First-principles data

[vdW-DF-cx] ordered AlAs₀.₂₅Sb₀.₇₅ (space group I4̄2m): volume per atom = 27.8 Å3/atom
[r2SCANh+SOC] NaCd₂GaO₄ (space group I4̄2m): volume per atom = 14.4 Å3/atom